Computed values

We ran r2SCAN on rhombohedral Pu₂Ir₃Si (R-3m) and found that its first-neighbor distance r(Ir–Si) is 2.51 Å and its nearest-neighbour Pu–Pu distance is 2.78 Å.
We ran r²SCAN+rVV10 on Pd5AlI2 (I4/mmm) and found that its ε2 at 0.5 eV excluding the intraband (Drude) term is 30, its ε2 at 0.75 eV excluding the intraband (Drude) term is 11, its ε2 at 1 eV excluding the intraband (Drude) term is 9.7, its ε2 at 1.25 eV excluding the intraband (Drude) term is 14, its ε2 at 1.5 eV excluding the intraband (Drude) term is 17 and its ε2 at 2 eV excluding the intraband (Drude) term is 24.
We ran r²SCAN+rVV10 on monoclinic GeSb₃Te₆ (P2₁/m) (remark: elastically unstable) and found that its mass density is 6.10 g/cm3.
We ran r2SCAN on monoclinic Zr₃TiN (C2/m) and found that its Vzz at the Ti nucleus is 3.61 ×10²¹ V/m², its asymmetry parameter of the electric field gradient at Ti is 0.67, its magnitude of the Ti quadrupole coupling constant is 21.6 MHz, its highest pure quadrupole resonance frequency of titanium is 4.40 MHz, its Vzz at the N nucleus is -0.50 ×10²¹ V/m² and its asymmetry parameter of the electric field gradient at N is 0.87.
When tetragonal Mn₃Fe (P4/mmm) is calculated with r2SCAN, the mean atomic volume is 13.7 Å³ per atom.
When tetragonal Mg₅ZrPd₄ (P4/mmm) is calculated with r2SCAN, the total magnetic moment per atom is 0.00 μB per atom.
When monoclinic Ba₂N₂Te (C2/c) is calculated with r²SCAN+rVV10, the electron m* (∥ b) is 0.59 m_e, the electron effective mass along a is 1.4 m_e and the effective mass of electrons along the ab-plane normal is 3.1 m_e.
We ran r2SCAN on tetragonal SrMgAgSn₂ (I-4m2) and found that its density of electronic states at εF is 0.22 per eV per atom.
We ran r²SCAN+rVV10 on tetragonal La₂RhBi₄ (P-4m2) and found that its La-5d N(EF) per eV per La atom is 0.68, its La-4f N(EF) per eV per La atom is 0.11, its Rh-4d N(EF) per eV per Rh atom is 1.36, its Bi-6s N(EF) per eV per Bi atom is 0.022 and its Bi-6p N(EF) per eV per Bi atom is 0.64.
When rhombohedral LaMg₃Co₈ (R3m) is calculated with r2SCAN, the nearest-neighbour Co–Co distance is 2.39 Å, the first-neighbor distance r(Mg–Co) is 2.76 Å and the first-neighbor distance r(La–Co) is 2.88 Å.
We ran r2SCAN on hexagonal Ag₆SnBi (P-6m2) and found that its calculated Eg (with SOC) is 0.00 eV.
When rhombohedral Cd₃In₂Se₃S₃ (R3) is calculated with r²SCAN+rVV10 shifted to the HSE06 gap, the index of refraction at 589 nm for light polarized perpendicular to the c-axis is 2.59 and the real part of the refractive index for E ∥ c at 589 nm is 2.76.
When monoclinic Fe₂P₅O₁₅ (Pc) is calculated with r²SCAN+U shifted to the HSE06 gap, the refractive index along the b axis at 589 nm is 1.67, the refractive index at 589 nm at 36° to the c axis is 1.70 and the principal refractive index at 589 nm (19° from a) is 1.72.
When hexagonal HfAuZn (P-62m) is calculated with r2SCAN, the ΔEf is -0.47 eV atom⁻¹.
When tetragonal ordered CaIn₀.₈Al₀.₂ (P4/mmm) is calculated with r2SCAN, the modulus of elasticity in shear is 23.5 GPa, the Young's modulus is 58.4 GPa, the Poisson's coefficient ν is 0.24, the mass density is 4.11 g/cm3, the B is 38.1 GPa and the AU is 3.2.
When Nb2CuZn (P4/mmm) is calculated with r2SCAN, the Vzz at the Nb nucleus is 4.35 ×10²¹ V/m², the asymmetry parameter of the electric field gradient at Nb is 0.09, the magnitude of the Nb quadrupole coupling constant is 33.7 MHz, the highest pure quadrupole resonance frequency of niobium is 5.61 MHz, the Vzz at the Cu nucleus is -2.05 ×10²¹ V/m² and the asymmetry parameter of the electric field gradient at Cu is 0.00.
We ran r2SCAN on tetragonal Rh₄AuGa₃ (P4/mmm) and found that its unscreened Drude plasma frequency ħω_p is 4.39 eV, its energy of the lowest-lying plasmon is 18.20 eV, its solar absorptance of an opaque sample is 45 %, its daylight transmission at 10 nm thickness is 23 %, its spectral width of the hyperbolic regime is 0.00 eV and its mean interband ε″ (800–2500 nm) is 27.
When hexagonal Ti₆RhP₂ (P-62m) is calculated with r2SCAN, the volume-normalized absorption cross section of a small nanosphere in water (400–700 nm) is 14 μm²/μm³ and the volume-normalized absorption cross section of a small nanosphere in water (700–1350 nm) is 3.7 μm²/μm³.
We ran r2SCAN on hexagonal Sm₂Zn₆Ge₃ (P-62m) and found that its perceptual lightness L* is 82, its CIE 1976 a* coordinate is -1, its yellowness (b*) is -1 and its C* value in CIELAB color space is 2.
When monoclinic Rb₂NpPuS₄ (P2/m) is calculated with r²SCAN+rVV10, the fully spin-polarised energy range at the top of the valence band is 2.28 eV and the width of the fully spin-polarized energy window above the CBM is 0.80 eV.
When trigonal MgTi₈S₁₆ (P-3m1) is calculated with HSE06, the calculated energy gap is 0.00 eV.
We ran r2SCAN on tetragonal HoPd₂Ge₂ (I4/mmm) and found that its stiffness coefficient c11 is 170 GPa, its stiffness coefficient c12 is 79.8 GPa, its stiffness coefficient c13 is 115 GPa, its stiffness coefficient c33 is 193 GPa, its stiffness coefficient c44 is 45.2 GPa and its stiffness coefficient c66 is 28.9 GPa.
We ran r2SCAN on tetragonal Sc₂CoAu (P4/mmm) and found that its density of electronic states at εF is 0.43 per eV per atom.
When shandite Rh₃Sn₂S₂ is calculated with r2SCAN, the stiffness coefficient c11 is 182 GPa, the stiffness coefficient c12 is 87.7 GPa, the stiffness coefficient c13 is 76.1 GPa, the stiffness coefficient c33 is 220 GPa, the stiffness coefficient c44 is 59.1 GPa and the stiffness coefficient c14 is -5.9 GPa.
We ran r2SCAN on Ba2NiRh2 (Immm) and found that its normalized volume derivative of the magnetic moment, (V/M)(dM/dV) is 3.97 and its B is 60.6 GPa.
We ran r²SCAN shifted to the HSE06 gap on SrTiSi3O9 (P-6c2) and found that its index of refraction at 589 nm for light polarized perpendicular to the c-axis is 1.74 and its real part of the refractive index for E ∥ c at 589 nm is 1.76.
When tetragonal Ca₂CuGa₇ (P4mm) is calculated with r2SCAN, the modulus of elasticity in shear is 35.6 GPa, the Young's modulus is 91.0 GPa, the Poisson's coefficient ν is 0.28, the mass density is 5.55 g/cm3, the B is 67.9 GPa and the AU is 0.16.
We ran r2SCAN on hexagonal CaAg₂Al₃ (P6/mmm) and found that its Ag 4d PDOS per atom integrated over occupied states is 9.8, its occupied Ag 4d band center relative to the Fermi level is -5.85 eV, its Al 3p PDOS per atom integrated over occupied states is 2.7 and its occupied Al 3p band center relative to the Fermi level is -3.21 eV.
We ran r2SCAN on orthorhombic LaIrSn (Pnma) and found that its ε2 at 3 eV excluding the intraband (Drude) term is 14 and its ε2 at 5 eV excluding the intraband (Drude) term is 11.
When hexagonal U₂Co₃Si (P6₃/mmc) is calculated with r2SCAN, the ε2 at 3 eV excluding the intraband (Drude) term is 22 and the ε2 at 5 eV excluding the intraband (Drude) term is 12.
We ran r2SCAN on tetragonal Ti₅Pd₄Pt (P4/mmm) and found that its Ti-3d N(EF) per eV per Ti atom is 1.08, its Pd-4d N(EF) per eV per Pd atom is 0.23 and its Pt-5d N(EF) per eV per Pt atom is 0.25.
When orthorhombic La₂OS₂ (Pnma) is calculated with r2SCAN, the S 3p PDOS per atom integrated over occupied states is 4.7 and the band center ε_3p − E_VBM of occupied S states is -1.36 eV.